Calculated properties

Heusler ScCu2In (space group Fm-3m), orientation-averaged, single crystal, diffuse surface scattering (p = 0) by PBEsol + a Boltzmann size-effect model (remark: not checked against measurements; its bulk resistivity comes from a calculation that missed its lab check) -> 295 K resistivity of a square nanowire, 5 nm × 5 nm cross-section 40.9 μΩ cm, 295 K resistivity of a square nanowire, 10 nm × 10 nm cross-section 27.2 μΩ cm, 295 K resistivity of a square nanowire, 20 nm × 20 nm cross-section 20.4 μΩ cm, 295 K resistivity of a square nanowire, 50 nm × 50 nm cross-section 16.4 μΩ cm
peroxo species hosting self-trapped holes (charge state +2) in amorphous In-Ga-Zn-O (cation composition 1:3:6), on atoms within a few Å of an O site at the VBM, initial O–Zn bond lengths 1.96, 1.96, 2.02 and 2.04 Å by HSE06 (remark: a learned potential made the glass; not checked against measurements, and a related check on crystals missed; one site in one model) -> (+2/0) thermodynamic transition level below the conduction band edge 1.71 eV, (+2/0) thermodynamic transition level above the valence band edge 0.82 eV